Simulation summary

With Meep, on r²SCAN, we obtain for Fe2Co2Ge in R-3m a wire-grid polarizer extinction ratio at 193 nm of 24.6 dB and a WGP transmittance at 193 nm of 28 %.
With Meep, on r²SCAN+rVV10 with the gap of HSE06, we obtain for monoclinic SnZnSbP in Cc a wire-grid polarizer extinction ratio at 193 nm of 16.6 dB and a WGP transmittance at 193 nm of 32 %.
With Meep, on r²SCAN+rVV10, we obtain for PTeSe3 in P21/m a wire-grid polarizer extinction ratio at 193 nm of 19.3 dB and a WGP transmittance at 193 nm of 27 %.
With Meep, on r²SCAN, we obtain for triclinic BiCdAs in P1 a wire-grid polarizer extinction ratio at 193 nm of 8.9 dB and a WGP transmittance at 193 nm of 26 %.